| compound | symmetry | case | functional | mean QTAIM charge q(Ge) of 2 atoms 2.6 Å from the centre of the defect [e] | Bader effective charge of an individual Ge atom at a distance of 2.7 Å from the defect center [e] | Bader effective charge of an individual Ge atom at a distance of 2.8 Å from the defect center [e] | mean QTAIM charge q(Ge) of 3 atoms 3.9 Å from the centre of the defect [e] | mean QTAIM charge q(Ge) of 4 atoms 4.0 Å from the centre of the defect [e] | mean QTAIM charge q(Ge) of 3 atoms 4.4 Å from the centre of the defect [e] |
|---|---|---|---|---|---|---|---|---|---|
| diamond-cubic Ge | Fd-3m | Si on Ge's site next to interstitial F, at the measured lattice, charge +1 | r2SCAN | -0.09 | -0.10 | 0.34 | -0.01 | 0.01 | 0.00 |